First-principles data

When the (110) surface plane of tetragonal TiCo2Al3 in P4/mmm (4.0 Å film) is calculated with HSE06, the total magnetic moment per atom is 0.68 μB per atom. When a sheet of NdBr3 in Cmcm (2 layers) is calculated with LDA, the total magnetic moment per atom is 0.75 μB per atom. When a (110) surface slab of MnAu2Zn (about 9 Å thick, with Ag for the outermost Au) is calculated with r2SCAN, the total magnetic moment per atom is 1.13 μB per atom. We ran LDA (VWN) on the (0001) surface of hcp Co in P63/mmc (9.9 Å film) and found that its total magnetic moment per atom is 1.59 μB per atom. We ran optB86b-vdW on FeCo2Pt in P4mm and found that its total magnetic moment per atom is 1.57 μB per atom. When the (11-20) surface plane of NiAs-type CoSb (3.8 Å film) is calculated with PBEsol, the total magnetic moment per atom is 0.20 μB per atom. When the (100) surface plane of tetragonal NpAsTe in P4/nmm (4.1 Å film) is calculated with LDA+SOC, the total magnetic moment per atom is 1.08 μB per atom. We ran PBEsol on tetragonal FePb2 in I4/mcm and found that its total magnetic moment per atom is 0.79 μB per atom. When the (111) surface plane of cubic Ta2Co6B in Fm-3m (16.9 Å film) is calculated with r2SCAN, the total magnetic moment per atom is 0.21 μB per atom. We ran MGGAC on the (11-20) surface plane of hexagonal Fe in P6/mmm (9.5 Å film) and found that its total magnetic moment per atom is 2.73 μB per atom. We ran r2SCAN on the (100) surface of MnCu4S5 in I-4 (8.1 Å film) and found that its total magnetic moment per atom is 0.10 μB per atom. When the (100) surface plane of tetragonal VSnO4 in I4_1md (9.8 Å film) is calculated with BEEF-vdW, the total magnetic moment per atom is 0.17 μB per atom.